According to DFT-PBE, a (001) slab of Pb₃SeTe₂ (Immm) (film thickness 13.4 Å) (remark: doubtful: it includes the strain energy of another functional's geometry) has a specific surface energy of 0.29 J/m^2.
At the DFT-PBEsol level, a neutral Ge-on-Si antisite (GeSi) (site 3 of 3) in Ge₃Si₅ (C2/c) (32-atom supercell) shows a calculated largest energy gap near the Fermi level of 0.476 eV and a calculated gap between the highest occupied and lowest unoccupied levels of 0.476 eV.
At the DFT-PBE level, a (100) slab of NbAsP (C2/m) (film thickness 12.1 Å) shows a specific surface energy of 1.46 J/m^2.
According to PBE+D3, a (112̄0) slab of Al₂AsBi (R3m) (film thickness 8.4 Å) has a calculated direct band gap of 1.144 eV.
According to DFT-r2SCAN, CdZn₅S₂Se₄ (R3) has a ΔEf of -0.85 eV/atom.
According to HSE06@PBE, Ca₄Se₃S (Pm3̄m) has a calculated VBM–CBM gap of 3.15 eV.
At the DFT (LDA) level, the (110) surface of B2 CoAl (Pm-3m) (9.9 Å film) shows a work function Φ of 5.12 eV.
At the DFT-PBE level, a (112̄0) slab of MoWC (P3m1) (film thickness 4.6 Å) shows a work function Φ of 4.00 eV.
At the HSE06@PBE level, a (100) slab of aluminum orthotantalate (I4̄m2) (film thickness 5.7 Å) shows a calculated VBM–CBM gap of 3.80 eV.
According to DFT-PBE, ReW2MoO12 (P4mm) has a calculated VBM–CBM gap of 0.00 eV.
At the MACE-MPA-0 (machine-learned potential) level, a (100) slab of Sn₂Ge₃ (C2/m) (H-terminated 18.7 Å slab) shows a γ (relative to bulk and molecular H₂) of 0.375 J/m^2.
At the HSEsol level, the (001) surface of rock-salt SrS (Fm-3m) (8.9 Å film) shows a valence band maximum below the vacuum level of 5.18 eV.
According to DFT-r2SCAN, Sb substituting for Bi in rhombohedral Bi (R-3m) (6.25% Sb) (remark: doubtful: differences from other cells or methods may come from unequal k-meshes, smearings or other settings) has a unit cell dimension c of 12.33 Å and an atomic volume change ΔΩ/Ω0 of -0.749 %.
At the DFT-PBEsol level, Si₄Ge₃C (P4̄3m) shows a mean atomic volume of 18.1 A^3/atom.
At the PET-OMat-S (machine-learned potential) level, Ce substituting for Si (CeSi) (site 1 of 4) in GeSi₂N₄ (Pm) (1 out of 8) shows a substitutional energy of 2.71 eV.
According to DFT-PBEsol, Sn₂CdZnO₆ (R3) has a lattice constant a of 5.409 Å and a unit cell dimension c of 14.39 Å.
According to DFT-PBE, Fe substituting for Al (FeAl) (next to 8 Al and 4 Ta) in Al₆NbTa (P4/mmm) (1 out of 24) has a lattice constant a of 3.851 Å, a unit cell dimension c of 8.590 Å, an average distance from the dopant site to its 12 nearest neighbors of 2.803 Å and an atomic volume change ΔΩ/Ω0 of -0.279 %.
According to DFT-PBE, a (112̄0) slab of NiLiO₆I (P312) (film thickness 7.5 Å) has a work function Φ of 7.13 eV.
According to DFT-PBEsol, a neutral Si-on-Ni antisite (SiNi) (site 4 of 4) in Ni₄GeSi (Pmn2₁) (24-atom supercell) (remark: doubtful: the average over energy may be far from the value at the Fermi level itself, and can even change the other way) has a D(E) averaged from about 0.4 eV below to about 0.4 eV above EF of 0.423 states/eV per atom.
According to rev-vdW-DF2, GeSb₂Se₄ (R3m) has a mean atomic volume of 26.0 A^3/atom.
According to DFT-PBE, a (100) slab of Rh₂GeSi (Pmn2₁) (film thickness 4.8 Å) has a work function Φ of 4.76 eV.
At the DFT-PBE level, Ca₃Sr₅ (I4/mmm) shows a ΔEf of 0.02 eV/atom.
At the SevenNet-l3i5 (machine-learned potential) level, the (110) surface of Sc3InAlN5 (I4mm) (4.4 Å film) shows a specific surface energy of 0.82 J/m^2.
At the DFT-PBEsol level, a (100) slab of Os₂LuSi₂ (I4/mmm) (film thickness 8.2 Å) shows a work function Φ of 4.68 eV.